First-principles data

Formula	Symmetry	experimental value	Theory	E_f [eV/atom]
copper nitrate	P-1, No. 2	Cu(NO3)2 (phase not stated): formation enthalpy -302.9 kJ/mol, or -0.3488 eV/atom (298 K)	r2SCAN+U+rVV10	-0.41